First-principles data

| crystal | symmetry | case | functional | remark | E_f [eV per atom] |
|---|---|---|---|---|---|
| trigonal Hg3S2Se | No. 156 | - | WC | doubtful: it includes the strain energy of another functional's geometry | -0.3 |
| Al8As3PSb4 | R-3m | - | PET-MAD-S 1.6 (machine-learned potential) | - | -0.1 |
| tetragonal CrMo4Ta3 | No. 123 | - | GGA-PBEsol | - | -0.1 |
| CdMn2Br6 | C2/m | sheet, 1 layer | r²SCAN+rVV10 | - | -1.3 |
| Pd3Cu2 | P4/mmm | - | GGA-PBEsol | - | -0.1 |
| orthorhombic Ni5Si | No. 65 | - | AM05 | doubtful: it includes the strain energy of another functional's geometry | -0.3 |
| orthorhombic Ir5Sc6 | No. 71 | - | GGA-PBEsol | - | -0.9 |
| HfSi2 | P6222 | - | r²SCAN+D3(BJ)-ATM | - | -0.5 |